Within G₀W₀@HSE06, Au₂InGaO₄ [P3̄m1, trigonal] (start: HSE06) is found to have a smallest direct quasiparticle gap from G0W0 on top of HSE06 of 3.32 eV and an excess of the smallest direct quasiparticle bandgap over the fundamental one in one-shot GW from HSE06 of 1.79 eV.